Computed values

r²SCAN predicts that tetragonal Cu3 Mo1 O3 in P4mm, tetragonal has a density of 6.16 g cm⁻³, a formation energy ΔE_cp relative to the most competing phases of 49 meV per atom, an E_coh of 4.83 eV atom⁻¹ and a DOS(E_F) of 0.21 per eV per atom.
r²SCAN+U gives rhombohedral O3 Ti1 V1 in R-3, rhombohedral a density of 4.65 g cm⁻³ and a formation energy ΔE_cp relative to the most competing phases of -29 meV per atom.
r²SCAN gives rhombohedral As1 B3 O6 in R3, rhombohedral a density of 2.88 g cm⁻³, a formation energy ΔE_cp relative to the most competing phases of 10 meV per atom and an E_coh of 6.06 eV atom⁻¹.
r²SCAN gives rhombohedral N3 Ta2 Ti2 in R-3m, rhombohedral a density of 10.63 g cm⁻³, a formation energy ΔE_cp relative to the most competing phases of 43 meV per atom, an E_coh of 7.17 eV atom⁻¹ and a DOS(E_F) of 0.45 per eV per atom.
r²SCAN gives rhombohedral Co1 Fe3 in R-3m, rhombohedral a density of 8.19 g cm⁻³, a formation energy ΔE_cp relative to the most competing phases of 29 meV per atom, an E_coh of 4.78 eV atom⁻¹ and a DOS(E_F) of 0.32 per eV per atom.
r²SCAN+rVV10 predicts that La2FeTe4 in P-1 has a density of 6.06 g cm⁻³, a formation energy ΔE_cp relative to the most competing phases of 94 meV per atom and an E_coh of 4.66 eV atom⁻¹.
r²SCAN+rVV10 predicts that tetragonal Co4 Ge4 Mo3 Zn1 in I-42m, tetragonal has a density of 8.48 g cm⁻³, a formation energy ΔE_cp relative to the most competing phases of -15 meV per atom and an E_coh of 4.80 eV atom⁻¹.
r²SCAN predicts that trigonal Ca1 Co2 P2 in P-3m1, trigonal has a density of 4.69 g cm⁻³, a formation energy ΔE_cp relative to the most competing phases of 95 meV per atom, an E_coh of 4.42 eV atom⁻¹ and a DOS(E_F) of 0.68 per eV per atom.